According to DFT-r2SCAN, the (11-20) surface of Ge3Si2C [P3m1] (9.2 Å film) has a CBM depth below vacuum of 4.57 eV.
At the HISS level, orthorhombic Ca3VN3(001) surface [Cmcm, orthorhombic] (thickness t = 12.5 Å) shows a CBM depth below vacuum of 2.24 eV.
According to HISS+SOC, trigonal SrCu2Se2(11-20) surface [P-3m1, trigonal] (thickness t = 8.2 Å) has a CBM depth below vacuum of 2.35 eV.
At the WC level, tetragonal ordered In0.4Ga0.4Al0.2Sb(100) surface [I-4m2, tetragonal] (thickness t = 8.9 Å) shows a CBM depth below vacuum of 3.82 eV.
According to DFT-r2SCAN, orthorhombic ordered Hg0.2Zn0.8S0.2Te0.8(100) surface [Imm2, orthorhombic] (thickness t = 8.5 Å) has a CBM depth below vacuum of 3.65 eV.
At the r2SCAN+rVV10 level, monoclinic Ba2MgAl2As4(010) surface [C2/m, monoclinic] (thickness t = 4.0 Å) shows a CBM depth below vacuum of 2.15 eV.
At the rVV10 level, a sheet of FeWO4Cl [P4/nmm] (2 layers) (remark: not the ground state) shows a CBM depth below vacuum of 6.87 eV.
According to r2SCAN+D3(BJ)-ATM, orthorhombic Sr2MgBi2(110) surface [Cmc2_1, orthorhombic] (thickness t = 18.8 Å) has a CBM depth below vacuum of 2.28 eV.